Calculated properties

[revTPSS] TiSiO4 (Cmmm), at 10 GPa: V/N = 8.9 Å^3/atom